Simulation summary

InGaZnO₄ (amorphous), O atom (neighbours Zn at 2.02 Å (which has 4 O), In at 2.13 Å (5 O), In at 2.14 Å (6 O), In at 2.27 Å (6 O)), no defects, quench #2, broadening = 1 eV, energy calibrated to expt. ZnO peak / r2SCAN with half a core hole (remark: such values missed their lab check; a learned potential made the glass) / O K-edge absorption onset at a cross section of 0.25 Mb: 531.67 eV / normalized first moment of the O K-edge XAS spectrum over 528–548 eV: 538.45 eV / location of the 1st of 5 maxima in the O K-edge absorption cross-section: 533.4 eV / hν at the 2nd of 5 O K-edge absorption maxima: 535.2 eV / O K-edge XAS peak energy E_peak (3rd of 5): 537.3 eV / O K-edge NEXAFS peak position (4th of 5): 542.1 eV